First-principles data

anatase-phase TiO<sub>2</sub>(001) slab, bare at the start, after O → 2 Cl replacement at 5.5 O sites per nm², 1.28 nm² cell
functional: r2SCAN+rVV10
remark: a rebuilt layer, which a real surface needn't reach; from a provisional projection; the starting surface has a lower form
pre-modification mean ICOHP of the back bonds to O that survive, at surface Ti that becomes bonded to 1 added Cl: -4.54 eV
final-state average ICOHP of the unbroken back bonds to O of surface Ti atoms having 1 added Cl neighbors: -4.69 eV

initially bare a-InGaZnO<sub>4</sub> after replacement of 7.7 O/nm² with Cl (2 Cl per O replaced), 1.16 nm² cell
functional: r2SCAN+rVV10
remark: a rebuilt layer, which a real surface needn't reach; from a provisional projection; one patch of a glass that a learned potential made
average ICOHP of the intact Zn–O back bonds before surface modification (lifted surface Zn bonded to 3 added Cl): -2.26 eV
ICOHP on the modified surface averaged over the intact backbonds to O neighbors of a raised surface Zn bearing 3 added Cl: -2.01 eV

initially bare tetragonal SrTiO3(001), SrO-ended, after replacing 2.5 O per nm² by 2 F each, 1.21 nm² cell
functional: r2SCAN+rVV10
remark: from a provisional projection
pre-modification mean ICOHP of the back bonds to O that survive, at surface Sr that becomes bonded to 2 added F: -0.62 eV
final-state average ICOHP of the unbroken back bonds to O of surface Sr atoms having 2 added F neighbors: -0.49 eV

MgO(111) pre-hydroxylated to 13.1 bridging OH per nm², with 6.6 HCl per nm² subsequently adsorbed, 0.92 nm² cell
functional: r2SCAN+rVV10
remark: a rebuilt layer, which a real surface needn't reach; from a provisional projection
average ICOHP of the intact Mg–O back bonds before surface modification (lifted surface Mg bonded to 2 added Cl): -1.52 eV
ICOHP on the modified surface averaged over the intact backbonds to O neighbors of a raised surface Mg bearing 2 added Cl: -1.44 eV

fluorinated rutile GeO2(110), with 5.6 terminal F and 5.6 bridging F per nm², after adsorbing 7.5 HF per nm², 1.07 nm² cell
functional: r2SCAN+rVV10
remark: a rebuilt layer, which a real surface needn't reach; from a provisional projection; sensitive to the slab's thickness
average ICOHP of the intact Ge–O back bonds before surface modification (lifted surface Ge bonded to 3 added F): -6.38 eV
ICOHP on the modified surface averaged over the intact backbonds to O neighbors of a raised surface Ge bearing 3 added F: -5.13 eV